Calculated properties

tantalum disilicide in P6₂22, No. 180, Ag dissolved, chemical-potential range limited by precipitation of the pure elements or by vacancies forming spontaneously, without other compounds as competing phases by RPBE on r²SCAN geometries (remark: the same calculation in r2SCAN missed its lab check; this route is in doubt) → Q (V_Ta mechanism, equilibrium, Ta-rich, from the most stable site) 10.65 eV, activation energy for Ta-vacancy-mediated diffusion at equilibrium under Si-rich conditions, referenced to the most stable site 7.31 eV
Ta₄N₃ in I4/mmm, No. 139, Ni dissolved, ordered alloy, rich limits from the elemental phases or the onset of spontaneous vacancy formation, competing phases neglected by PBEsol on r²SCAN geometries (remark: the same calculation in r2SCAN missed its lab check) → Q (V_Ta mechanism, equilibrium, Ta-rich, from the most stable site) 4.74 eV, activation energy for Ta-vacancy-mediated diffusion at equilibrium under N-rich conditions, referenced to the most stable site 3.73 eV